According to r2SCAN, NiCu2Al3 (P-3m1) has a density of states within about 0.2 eV of the Fermi energy of 0.191 states/eV per atom.
At the PBE level, NiAs-type nickel sulphide (sheared by +3.6% between the [11-20] and [1-100] axes) shows a density of states within about 0.2 eV of the Fermi energy of 0.652 states/eV per atom, an average Fermi velocity of 3.267 10⁵ m/s, a strain energy per atom of 0.949 meV atom⁻¹ and a shear stress component of 0.703 GPa.
According to PBE, NbTi2Si6 (C222) (uniaxial ε_[010] = +1.5%, ε⊥ = 0) has a density of states within about 0.2 eV of the Fermi energy of 0.315 states/eV per atom, a strain energy per atom of 3.089 meV atom⁻¹ and a tension-positive uniaxial stress of 4.793 GPa.
According to PBE, yttrium(III) phosphide (YP) (Fm-3m) has a density of states within about 0.2 eV of the Fermi energy of 0.108 states/eV per atom, a G_Hill of 61.04 GPa, an E_VRH of 148.8 GPa, a C11 of 204.9 GPa, a C12 of 29.88 GPa and a C44 of 47.79 GPa.
At the PBE level, W4VN5 (I4/m) shows a density of states within about 0.2 eV of the Fermi energy of 0.528 states/eV per atom, a spin polarization around the Fermi energy of 55.46 % and a largest atomic spin magnetic moment of 1.656 Bohr magnetons.
According to PBE, HfNi2Si2 (I4/mmm) (+2.4% biaxial strain in the (001) plane) has a density of states within about 0.2 eV of the Fermi energy of 0.485 states/eV per atom, a strain energy per atom of 9.623 meV atom⁻¹ and a mean biaxial stress (tension positive) of 4.724 GPa.
At the PBEsol level, Cu5NiSn2 (Pmm2) (uniaxially strained by -1.2% along [001]) shows a density of states within about 0.2 eV of the Fermi energy of 0.343 states/eV per atom and a tension-positive uniaxial stress of -1.090 GPa.
According to LDA, Cs4GaVAs4 (I222) has a density of states within about 0.2 eV of the Fermi energy of 0.247 states/eV per atom, a largest atomic spin magnetic moment of 0.108 Bohr magnetons and a spin polarization around the Fermi energy of 28.56 %.
According to PBE, SrAg4PBi (R3m) has a density of states within about 0.2 eV of the Fermi energy of 0.194 states/eV per atom.
At the PBEsol level, La2CoHfO6 (P4/mmm) shows a density of states within about 0.2 eV of the Fermi energy of 0.179 states/eV per atom.
At the PBEsol level, Ti4Al3Ru (Im-3m) shows a density of states within about 0.2 eV of the Fermi energy of 1.204 states/eV per atom, a spin polarization around the Fermi energy of 7.94 % and a largest atomic spin magnetic moment of 0.246 Bohr magnetons.
At the optB86b-vdW level, OsBC (P63mc) shows a density of states within about 0.2 eV of the Fermi energy of 0.496 states/eV per atom.